Calculated properties

rock-salt lithium chloride in #225 (ε_biax = +4.5% in the (110) plane) was studied in LDA (remark: doubtful), where its directionally averaged hole effective mass (harmonic mean) equals 1.044 m₀.
Within LDA, BiF5 in I4/m (remark: doubtful: it relaxed to a cell whose proportions differ from the given one's by over 8%) is found to have a G_VRH of 21.03 GPa, an E_Hill of 53.44 GPa, an elastic constant C11 of 45.37 GPa, an elastic constant C12 of 23.02 GPa, an elastic constant C13 of 7.59 GPa and an elastic constant C33 of 247.1 GPa.
Within Stillinger-Weber (force field), Cd₄Hg₂STe₅ in #156 is found to have an elastic constant C44 of 17.33 GPa, a ν (Hill average) of 0.314, a longitudinal sound velocity v_l (polycrystalline) of 3.310 km/s, a shear sound speed (polycrystalline) of 1.722 km/s and a θ_D from elastic constants of 180.3 K.
Within GGA-PBE, In6AlBN2P6 in Imm2 (+1.5% uniaxial strain along [010]) is found to have a strain energy of 1.553 meV atom⁻¹ and a uniaxial stress σ (positive in tension) of 1.581 GPa.
Within PET-MAD-S 1.6 (machine-learned potential), an isolated sheet of Sn₂PtS₄Se₂ (ε_biax = -1.6% in plane) (remark: without LO-TO splitting) is found to have a top zone-centre optical mode of 324 cm^-1.
the barium vanadium antimonide BaVSb₂ in #139 was studied in PET-OMat-S (machine-learned potential), where its lowest zone-centre optic mode frequency (negative when imaginary) equals -43.82 cm^-1.
Experiment gives unstrained GaAs (sphalerite, F-43m) a band gap of 1.43 eV (at Γ). zinc-blende gallium monoarsenide (ε_biax = +1% in the (110) plane) was studied in HSE06@PBE, where its calculated VBM–CBM gap equals 1.1 eV.
ZrSiC₂ in #186 was studied in LDA, where its E_form equals 0.0 eV atom⁻¹.
Within PBE+U, the Gd-Pr-In compound GdPrIn in #62 is found to have an atomic volume of 31 Å^3/atom.
the tin zinc sulfide SnZn₃S₄ in #6 was studied in rev-vdW-DF2, where its atomic volume equals 24 Å^3/atom.
Cr₂OSI₂ in #25 (at 2 gigapascals) was studied in rev-vdW-DF2, where its atomic volume equals 22 Å^3/atom.
Within PBE+U, the cobalt zinc niobium oxide Co₂Zn₂Nb₂O₉ in #165 is found to have a lattice parameter a of 5.252 Å and a length of lattice vector c of 14.34 Å.